DFT results

crystal & space group & case & theory & result \\
\hline
TiCu$_3$Al$_8$ & C222 & at 12 GPa & DFT-PBEsol & V/N 14 Å³ per atom \\
In$_4$AlP$_3$As$_2$ & Imm2 & - & DFT (LDA) & conduction-band effective mass 0.05 mₑ \\
TaFeGa$_5$ & P4/mmm & -2.25% biaxial strain in the (001) plane, other dimensions held & DFT-r2SCAN & reflectance R at λ = 589 nm 47.88 %; n(589 nm) 3.314; absorption index k at 589 nm 2.612; n(193 nm) 2.026; absorption index k at 193 nm 3.254 \\
Pt$_5$GeP & P4/mmm & - & DFT-PBEsol & elastic stiffness coefficient c$_{33}$ 317.8 GPa; elastic stiffness coefficient c$_{44}$ 10.19 GPa; polycrystalline Poisson's ratio ν (Hill average) 0.427; v$_L$ (polycrystal) 4.046 km/s; shear sound speed (polycrystalline) 1.447 km/s; Debye temperature from elastic constants 197.3 K \\
Pb$_3$O$_4$ & Pbam & -0.5% biaxial strain in the (001) plane & r2SCAN+rVV10 & conduction-band effective mass 0.54 mₑ \\
Ca$_5$Ga$_4$Ge & P4/mmm & - & r2SCAN+rVV10 & V/N 24 Å³ per atom \\
TiNbSe$_2$Te$_2$ & P3m1 & - & r2SCAN+rVV10 & heat of formation -0.9 eV per atom \\
Ru$_8$Ga & I4/mmm & - & DFT-PBEsol & DOS near E$_F$ (about ±0.2 eV) 0.809 states/eV per atom \\